Q: What does r²SCAN give for InGaS3 [R3c] ((0001) plane strained biaxially by +3%)?
A: The lowest ω_opt(Γ) (< 0 if imaginary) is 57.75 1/cm.

Task: estimate the PBEsol result for half-Heusler VNiAs.
Answer: lowest ω_opt(Γ) (< 0 if imaginary) 213.6 1/cm

Task: estimate the Stillinger-Weber (force field) result for CdHgZnSe3 [P3m1].
Answer: lowest ω_opt(Γ) (< 0 if imaginary) 49.83 1/cm

When unstrained WSe2 (P63/mmc) is measured, the refractive index is 4.5 (at 589 nm, only one index listed).
Task: estimate the PBE+D3(BJ) result for 2H-tungsten(IV) selenide [P6_3/mmc] (-4.5% strain along [0001], no Poisson relaxation).
Answer: lowest ω_opt(Γ) (< 0 if imaginary) 36.39 1/cm, average electronic part of the relative permittivity 14.28 and directionally averaged long-wavelength refractive index 3.780